Y₂ScInN₄ [Pmm2, No. 25], (100) surface, 11.9 Å thick layer by r2SCAN meta-GGA -> E_surf 1.03 J m⁻²
Y₂Co₃Ge [P6₃/mmc, No. 194], (101̄0) surface, 9.0 Å thick layer by r2SCAN meta-GGA -> mean nearest-neighbour distance 2.512 Å, slab thickness d between the centres of the outermost atoms 8.005 Å, separation of the closest pair of atoms 2.269 Å
Zr8Cu [I4/mmm], (100) surface, 14.2 Å film by PET-OMat-S (machine-learned potential) -> E_surf 1.66 J m⁻²
Fe₃Si₄ [C2/m, No. 12] by r2SCAN meta-GGA -> net spin moment 0.69 μB per atom
Ge2HfTiO6 [R3m], (11-20) surface, 8.4 Å film by DFT (PBEsol) -> E_surf 0.79 J m⁻²
Ga₄AlSb₅ [I4̄, No. 82], (100) surface, 14.5 Å thick layer by r2SCAN meta-GGA -> E_vac − E_CBM 4.12 eV
VTeSe₄ [C2/m, No. 12] by r²SCAN+D3(BJ) -> net spin moment 0.18 μB per atom
Ti2CrCo [P4/mmm], (110) surface, 4.2 Å film by r2SCAN meta-GGA -> electronic DOS in a window of about ±0.2 eV centered on the Fermi energy 1.081 states/eV per atom